According to HSE06, BeSO4·4H2O (I-4c2) has a computed VBM–CBM gap of 7.41 eV.

According to HSE06, BaCuS3Ti (Cmcm) has a computed VBM–CBM gap of 1.80 eV.

According to HSE06, InS3Y (P2_1/m) has a computed VBM–CBM gap of 3.00 eV.

At the r2SCAN level, HoInRh (P-62m) (remark: 4f levels left out) shows a computed VBM–CBM gap of 0.00 eV.

At the HSE06 level, GaGeAsSe (P3m1) shows a computed VBM–CBM gap of 1.15 eV.

At the r2SCAN+rVV10 level, AgPb2IBr4 (C2/m) shows a computed VBM–CBM gap of 2.74 eV.

According to HSE06, O12Tb5V2 (P-1) (remark: 4f levels left out) has a computed VBM–CBM gap of 1.73 eV.

According to HSE06, Ag2Cl6MnTl (P1) has a computed VBM–CBM gap of 0.00 eV.

According to HSE06, CaCl6NaNp (P-31c) has a computed VBM–CBM gap of 3.94 eV.

According to HSE06, F6PaZn (Fm-3m) has a computed VBM–CBM gap of 3.53 eV.

At the r2SCAN level, Ag2InSr6 (Immm) shows a computed VBM–CBM gap of 0.00 eV.

At the r2SCAN+rVV10 level, HgIn4Te2Se (P2/m) shows a computed VBM–CBM gap of 0.00 eV.